First-principles data

According to rev-vdW-DF2, Nb_N defect in a freestanding h-BN monolayer (remark: the same atoms are lower as another defect; the conduction band edge is a weakly bound state; such values missed their lab check) has a (+/0) thermodynamic transition level below the conduction band edge of 3.39 eV and a (0/−) thermodynamic transition level below the conduction band edge of 1.04 eV.
At the DD-PBE0 level, interstitial oxygen in amorphous indium gallium zinc oxide (In:Ga:Zn = 4:1:1) (at a site where it rests at charge 0 as a peroxide ion, with O bonded to Ga at 2.00 Å, In at 2.26 Å, Zn at 2.30 Å, and O bonded to Zn at 1.99 Å, Ga at 2.03 Å, In at 2.28 Å) (remark: a learned potential made the glass; not checked against measurements, and a related check on crystals missed; a single hole may be bound too weakly; one site in one model; includes a lasting rearrangement of the glass) shows a (0/−) thermodynamic transition level below the conduction band edge of 1.46 eV, a (−/2−) thermodynamic transition level below the conduction band edge of 1.29 eV, a (0/−) thermodynamic transition level above the valence band edge of 1.66 eV and a (−/2−) thermodynamic transition level above the valence band edge of 1.83 eV.